Computed values

Formula, Case, Functional, Remark, Bader atomic charge q(Al) in the electronic ground state [e], "Final-state partial charge on Al from Bader analysis, including the charge of the core hole [e]", Increase in the adsorbate's Bader electron population with the core hole (an overestimate of the charge transfer)
"hydroxylated α-Al2O3(0001), with 15.3 bridging OH per nm²", "Al atom (bonded to 4 Cl) of intact adsorbed Al2Cl6, coverage 0.73 per nm²", r2SCAN on r2SCAN+rVV10 geometries, "partly dissociated, with a bond stretched by over 18%", 2.39, 2.54, 0.09